Simulation summary

[DFT-r2SCAN] Ag2InSeS2 [Cc]: shortest Ag–X distance (X in the first shell) = 2.466 Å, longest Ag bond length in the first coordination shell = 2.603 Å
[DFT-r2SCAN] NbW2AgAl5 [#5]: shortest Ag–X distance (X in the first shell) = 2.475 Å, longest Ag bond length in the first coordination shell = 3.018 Å
[DFT-HSE06] ScAgV2O7 [#5]: shortest Ag–X distance (X in the first shell) = 2.363 Å, longest Ag bond length in the first coordination shell = 2.401 Å
[DFT-r2SCAN] Ag3InGa2Se6 [#12]: shortest Ag–X distance (X in the first shell) = 2.786 Å, longest Ag bond length in the first coordination shell = 2.922 Å